First-principles data

Task: estimate the optB88-vdW result for CuScTe2 (#113).
Answer: direction-averaged hole mass mh (harmonic mean) 0.263 m₀